Cl on C's site next to Ga on Si's site in 4H-SiC in P63mc (in its lowest form at each charge) was studied in r2SCAN (remark: not checked against measurements), where its algebraically smallest eigenvalue of P_ij, the elastic dipole tensor, in the +2 charge state with E_F at the valence-band edge (positive if the crystal expands) equals 13.4 eV, its intermediate principal double-force moment of the defect (elastic dipole, positive = expansive), charge +2, Fermi level at the top of the valence band equals 20.9 eV and its largest principal elastic dipole component, q = +2, Fermi level referenced to and set at the VBM (positive sign for lattice dilation) equals 24.0 eV.

A pair made of aluminum incorporated on the silicon sublattice and hydrogen in an interstitial position in α-quartz SiO2 in P3221 (lowest-energy structure taken separately for each charge) was studied in HSEsol (remark: not checked against measurements), where its algebraically smallest eigenvalue of P_ij, the elastic dipole tensor, in the 0 charge state (positive if the crystal expands) equals 0.6 eV, its P_2 (q = 0), elastic dipole tensor eigenvalue with P_1 ≤ P_2 ≤ P_3 (positive for expansion) equals 1.9 eV and its elastic dipole tensor, max. principal value (q = 0, > 0 for expansion) equals 4.1 eV.

Within DD-r2SCAN, cadmium incorporated on the tin sublattice in tetragonal rutile SnO2 (lowest-energy structure taken separately for each charge) (remark: the supercell may bias an open shell's anisotropy; not checked against measurements) is found to have an algebraically smallest eigenvalue of P_ij, the elastic dipole tensor, in the -1 charge state with E_F at the valence-band edge (positive if the crystal expands) of 5.9 eV, an intermediate principal double-force moment of the defect (elastic dipole, positive = expansive), charge -1, Fermi level at the top of the valence band of 8.8 eV and a largest principal elastic dipole component, q = -1, Fermi level referenced to and set at the VBM (positive sign for lattice dilation) of 13.3 eV.

Within HSE06, chromium incorporated on the gallium sublattice in CuAu-I ordered In0.5Ga0.5As (ordered alloy, lowest-energy configuration for each charge state) (remark: not checked against measurements) is found to have an algebraically smallest eigenvalue of P_ij, the elastic dipole tensor, in the -1 charge state with E_F at the valence-band edge (positive if the crystal expands) of -1.0 eV, an intermediate principal double-force moment of the defect (elastic dipole, positive = expansive), charge -1, Fermi level at the top of the valence band of 2.1 eV and a largest principal elastic dipole component, q = -1, Fermi level referenced to and set at the VBM (positive sign for lattice dilation) of 2.1 eV.

A pair made of sulfur incorporated on the oxygen sublattice and interstitial oxygen in beta-Ga2O3 (lowest-energy structure taken separately for each charge) was studied in r2SCAN (remark: the pair may not be bound; not checked against measurements), where its algebraically smallest eigenvalue of P_ij, the elastic dipole tensor, in the -2 charge state with E_F at the valence-band edge (positive if the crystal expands) equals 31.9 eV, its intermediate principal double-force moment of the defect (elastic dipole, positive = expansive), charge -2, Fermi level at the top of the valence band equals 36.7 eV and its largest principal elastic dipole component, q = -2, Fermi level referenced to and set at the VBM (positive sign for lattice dilation) equals 40.0 eV.

Within r2SCAN, nickel incorporated on the gallium sublattice in ZB GaAs (lowest-energy structure taken separately for each charge) is found to have an algebraically smallest eigenvalue of P_ij, the elastic dipole tensor, in the -1 charge state with E_F at the valence-band edge (positive if the crystal expands) of -4.4 eV, an intermediate principal double-force moment of the defect (elastic dipole, positive = expansive), charge -1, Fermi level at the top of the valence band of -4.4 eV and a largest principal elastic dipole component, q = -1, Fermi level referenced to and set at the VBM (positive sign for lattice dilation) of 0.4 eV.

Ag on Zn's site next to Na on Zn's site in wurtzite ZnO in P63mc (in its lowest form at each charge) was studied in r2SCAN (remark: the pair may not be bound; not checked against measurements), where its algebraically smallest eigenvalue of P_ij, the elastic dipole tensor, in the -2 charge state with E_F at the valence-band edge (positive if the crystal expands) equals 9.0 eV, its intermediate principal double-force moment of the defect (elastic dipole, positive = expansive), charge -2, Fermi level at the top of the valence band equals 10.2 eV and its largest principal elastic dipole component, q = -2, Fermi level referenced to and set at the VBM (positive sign for lattice dilation) equals 10.7 eV.

A pair made of calcium incorporated on the aluminum sublattice and lithium incorporated on the aluminum sublattice in wurtzite AlN (lowest-energy structure taken separately for each charge) was studied in r2SCAN (remark: not checked against measurements), where its algebraically smallest eigenvalue of P_ij, the elastic dipole tensor, in the -2 charge state with E_F at the valence-band edge (positive if the crystal expands) equals 0.5 eV, its intermediate principal double-force moment of the defect (elastic dipole, positive = expansive), charge -2, Fermi level at the top of the valence band equals 30.6 eV and its largest principal elastic dipole component, q = -2, Fermi level referenced to and set at the VBM (positive sign for lattice dilation) equals 31.4 eV.

Nickel in an interstitial position in HfSiO4 in I41/amd (in the lowest-lying minimum on its diffusion path) was studied in r2SCAN (remark: the supercell may bias an open shell's anisotropy; not checked against measurements), where its algebraically smallest eigenvalue of P_ij, the elastic dipole tensor, in the +2 charge state with E_F at the valence-band edge (positive if the crystal expands) equals 6.6 eV, its intermediate principal double-force moment of the defect (elastic dipole, positive = expansive), charge +2, Fermi level at the top of the valence band equals 7.8 eV and its largest principal elastic dipole component, q = +2, Fermi level referenced to and set at the VBM (positive sign for lattice dilation) equals 16.7 eV.

Within DD-r2SCAN, a pair made of fluorine incorporated on the oxygen sublattice and gallium incorporated on the magnesium sublattice in B1 MgO (lowest-energy structure taken separately for each charge) (remark: the pair may not be bound; not checked against measurements) is found to have an algebraically smallest eigenvalue of P_ij, the elastic dipole tensor, in the +2 charge state with E_F at the valence-band edge (positive if the crystal expands) of 2.8 eV, an intermediate principal double-force moment of the defect (elastic dipole, positive = expansive), charge +2, Fermi level at the top of the valence band of 2.8 eV and a largest principal elastic dipole component, q = +2, Fermi level referenced to and set at the VBM (positive sign for lattice dilation) of 5.3 eV.

Within HSE06, Y on Hf's site next to interstitial H in monoclinic HfO2 in P21/c (in its lowest form at each charge) (remark: the supercell may bias an open shell's anisotropy; not checked against measurements) is found to have an algebraically smallest eigenvalue of P_ij, the elastic dipole tensor, in the +1 charge state with E_F at the valence-band edge (positive if the crystal expands) of 7.1 eV, an intermediate principal double-force moment of the defect (elastic dipole, positive = expansive), charge +1, Fermi level at the top of the valence band of 11.7 eV and a largest principal elastic dipole component, q = +1, Fermi level referenced to and set at the VBM (positive sign for lattice dilation) of 13.8 eV.

A pair made of substitutional beryllium and substitutional germanium in diamond (C) (lowest-energy structure taken separately for each charge) was studied in HSE06, where its algebraically smallest eigenvalue of P_ij, the elastic dipole tensor, in the -1 charge state with E_F at the valence-band edge (positive if the crystal expands) equals 24.3 eV, its intermediate principal double-force moment of the defect (elastic dipole, positive = expansive), charge -1, Fermi level at the top of the valence band equals 45.3 eV and its largest principal elastic dipole component, q = -1, Fermi level referenced to and set at the VBM (positive sign for lattice dilation) equals 45.3 eV.

Ga on Hf's site next to N on O's site in HfZrO4 in Pc (an ordered alloy, in its lowest form at each charge) was studied in DD-r2SCAN (remark: not checked against measurements), where its algebraically smallest eigenvalue of P_ij, the elastic dipole tensor, in the -2 charge state with E_F at the valence-band edge (positive if the crystal expands) equals -2.2 eV, its intermediate principal double-force moment of the defect (elastic dipole, positive = expansive), charge -2, Fermi level at the top of the valence band equals 4.3 eV and its largest principal elastic dipole component, q = -2, Fermi level referenced to and set at the VBM (positive sign for lattice dilation) equals 10.4 eV.

A pair made of substitutional platinum and hydrogen in an interstitial position in Si-I (lowest-energy structure taken separately for each charge) was studied in HSE06, where its algebraically smallest eigenvalue of P_ij, the elastic dipole tensor, in the +1 charge state with E_F at the valence-band edge (positive if the crystal expands) equals -4.1 eV, its intermediate principal double-force moment of the defect (elastic dipole, positive = expansive), charge +1, Fermi level at the top of the valence band equals -4.0 eV and its largest principal elastic dipole component, q = +1, Fermi level referenced to and set at the VBM (positive sign for lattice dilation) equals 9.8 eV.

N on O's site next to Y on Ge's site in α-quartz GeO2 in P3121 (in its lowest form at each charge) was studied in r2SCAN (remark: the pair may not be bound; the supercell may bias an open shell's anisotropy; not checked against measurements), where its algebraically smallest eigenvalue of P_ij, the elastic dipole tensor, in the -1 charge state with E_F at the valence-band edge (positive if the crystal expands) equals 1.8 eV, its intermediate principal double-force moment of the defect (elastic dipole, positive = expansive), charge -1, Fermi level at the top of the valence band equals 5.2 eV and its largest principal elastic dipole component, q = -1, Fermi level referenced to and set at the VBM (positive sign for lattice dilation) equals 9.2 eV.

Within HSEsol, a pair made of hafnium incorporated on the aluminum sublattice and magnesium incorporated on the aluminum sublattice in alpha-Al2O3 in R-3c (lowest-energy structure taken separately for each charge) (remark: not checked against measurements) is found to have an algebraically smallest eigenvalue of P_ij, the elastic dipole tensor, in the 0 charge state (positive if the crystal expands) of 20.2 eV, a P_2 (q = 0), elastic dipole tensor eigenvalue with P_1 ≤ P_2 ≤ P_3 (positive for expansion) of 23.2 eV and an elastic dipole tensor, max. principal value (q = 0, > 0 for expansion) of 25.0 eV.

Within r2SCAN, a pair made of chlorine incorporated on the oxygen sublattice and tantalum incorporated on the zirconium sublattice in monoclinic ZrO2 (lowest-energy structure taken separately for each charge) (remark: the supercell may bias an open shell's anisotropy; not checked against measurements) is found to have an algebraically smallest eigenvalue of P_ij, the elastic dipole tensor, in the +1 charge state with E_F at the valence-band edge (positive if the crystal expands) of -4.5 eV, an intermediate principal double-force moment of the defect (elastic dipole, positive = expansive), charge +1, Fermi level at the top of the valence band of 0.5 eV and a largest principal elastic dipole component, q = +1, Fermi level referenced to and set at the VBM (positive sign for lattice dilation) of 16.3 eV.

A pair made of a lattice vacancy and hydrogen in an interstitial position in Ge-I (lowest-energy structure taken separately for each charge) was studied in DD-r2SCAN, where its algebraically smallest eigenvalue of P_ij, the elastic dipole tensor, in the 0 charge state (positive if the crystal expands) equals -12.9 eV, its P_2 (q = 0), elastic dipole tensor eigenvalue with P_1 ≤ P_2 ≤ P_3 (positive for expansion) equals -2.8 eV and its elastic dipole tensor, max. principal value (q = 0, > 0 for expansion) equals 3.5 eV.

Tin incorporated on the phosphorus sublattice in cubic GaP (lowest-energy structure taken separately for each charge) was studied in DD-r2SCAN (remark: not checked against measurements), where its algebraically smallest eigenvalue of P_ij, the elastic dipole tensor, in the 0 charge state (positive if the crystal expands) equals 4.6 eV, its P_2 (q = 0), elastic dipole tensor eigenvalue with P_1 ≤ P_2 ≤ P_3 (positive for expansion) equals 10.9 eV and its elastic dipole tensor, max. principal value (q = 0, > 0 for expansion) equals 10.9 eV.

Within r2SCAN, Be on Ga's site next to Zn on Ga's site in wurtzite GaN in P63mc (in its lowest form at each charge) (remark: the pair may not be bound; not checked against measurements) is found to have an algebraically smallest eigenvalue of P_ij, the elastic dipole tensor, in the -2 charge state with E_F at the valence-band edge (positive if the crystal expands) of -8.2 eV, an intermediate principal double-force moment of the defect (elastic dipole, positive = expansive), charge -2, Fermi level at the top of the valence band of -7.5 eV and a largest principal elastic dipole component, q = -2, Fermi level referenced to and set at the VBM (positive sign for lattice dilation) of -2.1 eV.

Al on Sc's site next to a vacancy of O in cubic Sc2O3 in Ia-3 (in its lowest form at each charge) was studied in r2SCAN (remark: the supercell may bias an open shell's anisotropy; not checked against measurements), where its algebraically smallest eigenvalue of P_ij, the elastic dipole tensor, in the +1 charge state with E_F at the valence-band edge (positive if the crystal expands) equals -10.8 eV, its intermediate principal double-force moment of the defect (elastic dipole, positive = expansive), charge +1, Fermi level at the top of the valence band equals -7.9 eV and its largest principal elastic dipole component, q = +1, Fermi level referenced to and set at the VBM (positive sign for lattice dilation) equals -5.3 eV.

A pair made of sulfur incorporated on the nitrogen sublattice and a nitrogen vacancy in BN in F-43m (in the lowest-lying minimum on its diffusion path) was studied in PBEsol (remark: the pair may not be bound; not checked against measurements), where its algebraically smallest eigenvalue of P_ij, the elastic dipole tensor, in the +2 charge state with E_F at the valence-band edge (positive if the crystal expands) equals 11.4 eV, its intermediate principal double-force moment of the defect (elastic dipole, positive = expansive), charge +2, Fermi level at the top of the valence band equals 23.8 eV and its largest principal elastic dipole component, q = +2, Fermi level referenced to and set at the VBM (positive sign for lattice dilation) equals 25.3 eV.

A tantalum-vacancy complex in hcp Ti (in the lowest-lying minimum on its diffusion path) was studied in PBEsol (remark: a rival form or path lies close; this method missed its lab check), where its lowest eigenvalue of the elastic dipole tensor (positive for lattice expansion) equals -4.9 eV, its intermediate principal elastic dipole component (sign convention: positive = expansive) equals -4.6 eV and its P_1 (elastic dipole principal values ordered P_1 ≥ P_2 ≥ P_3, positive for dilatation of the crystal) equals -3.4 eV.

A pair made of boron incorporated on the silicon sublattice and carbon incorporated on the nitrogen sublattice in sinoite (Si2N2O) (lowest-energy structure taken separately for each charge) was studied in DD-r2SCAN (remark: the supercell may bias an open shell's anisotropy; not checked against measurements), where its algebraically smallest eigenvalue of P_ij, the elastic dipole tensor, in the -1 charge state with E_F at the valence-band edge (positive if the crystal expands) equals -3.2 eV, its intermediate principal double-force moment of the defect (elastic dipole, positive = expansive), charge -1, Fermi level at the top of the valence band equals -1.3 eV and its largest principal elastic dipole component, q = -1, Fermi level referenced to and set at the VBM (positive sign for lattice dilation) equals 0.9 eV.

Within DD-r2SCAN, a pair made of carbon incorporated on the phosphorus sublattice and phosphorus on the indium site in cubic InP in F-43m (lowest-energy structure taken separately for each charge) is found to have an algebraically smallest eigenvalue of P_ij, the elastic dipole tensor, in the +1 charge state with E_F at the valence-band edge (positive if the crystal expands) of -20.3 eV, an intermediate principal double-force moment of the defect (elastic dipole, positive = expansive), charge +1, Fermi level at the top of the valence band of -17.3 eV and a largest principal elastic dipole component, q = +1, Fermi level referenced to and set at the VBM (positive sign for lattice dilation) of -17.3 eV.

Within HSE06, boron in an interstitial position in A-La2O3 (in the lowest-lying minimum on its diffusion path) (remark: a rival form or path lies close; the supercell may bias an open shell's anisotropy; not checked against measurements) is found to have an algebraically smallest eigenvalue of P_ij, the elastic dipole tensor, in the -1 charge state with E_F at the valence-band edge (positive if the crystal expands) of 15.6 eV, an intermediate principal double-force moment of the defect (elastic dipole, positive = expansive), charge -1, Fermi level at the top of the valence band of 18.4 eV and a largest principal elastic dipole component, q = -1, Fermi level referenced to and set at the VBM (positive sign for lattice dilation) of 20.2 eV.